First-principles data

compound & system & method & remark & result \\
\hline
a-HfO2 slab with 6.7 surface OH per nm² & reaction O-H* + Hf(MeCp)2Me(OMe) → O-Hf(MeCp)2(OMe)* + CH4 (Hf(MeCp)2Me(OMe) = methoxo(methyl)bis(methylcyclopentadienyl)hafnium) at a full inhibitor layer of ethanol (bound by EtOH + OH* → C2H5O* + H2O; 5.9 per nm²), less one molecule per cell,, supercell area of 1.19 nm² & optB88-vdW//r²SCAN+rVV10 & not checked against measurements; a spectator ligand has slipped on or left its metal; one patch of a glass that a learned potential made & transition-state level, with the zero of energy at the separated reactants 1.27 eV; energy barrier with respect to the adsorbed state 2.50 eV; ETS(inhibited) − ETS(uninhibited), each at its best site 1.92 eV; energy of the adsorbed products relative to the separated reactants -0.60 eV; reaction energy between isolated reactants and isolated products -0.65 eV \\
clean W(110) & reaction Hf(NEtMe)4 → C12H31HfN4* + H* (by C-H scission; Hf(NEtMe)4 = tetrakis(ethylmethylamido)hafnium) at a full inhibitor layer of butanethiol (bound by BuSH → C4H9S* + ½ H2; 6.1 per nm²), supercell area of 1.48 nm² & optB88-vdW//r²SCAN+rVV10 & not checked against measurements; from a constrained structure, not a true saddle & transition-state level, with the zero of energy at the separated reactants 5.88 eV; energy barrier with respect to the adsorbed state 6.68 eV; ETS(inhibited) − ETS(uninhibited), each at its best site 8.60 eV \\